Ti2WRe(110) (space group Fm-3m, #225) was studied in PBEsol, where its electron work function equals 4.75 eV. Pb7Bi4Te11Se2 (space group P-1, #2) (temperature: 300) was studied in Boltzmann equation in PET-MAD, on a structure that the potential relaxed and DFT didn't, where its average lattice thermal conductivity at 300 K from the Boltzmann transport equation with a machine-learned potential equals 0.69 W/m-K, its lattice thermal conductivity (LTC) along the highest-LTC direction, MLFF-based BTE, 300 K equals 0.78 W/m-K, its smallest principal value of the MLIP-based BTE lattice thermal conductivity tensor at 300 K equals 0.63 W/m-K, its κph anisotropy ratio (max/min, 300 K, MLFF + BTE) equals 1.25, its isotropic average of κl at 300 K in the absence of isotopic disorder (MLFF-based Boltzmann transport calculation) equals 0.69 W/m-K and its average phonon linewidth-to-frequency ratio at 300 K from the Boltzmann transport equation with a machine-learned interatomic potential equals 5.71 %.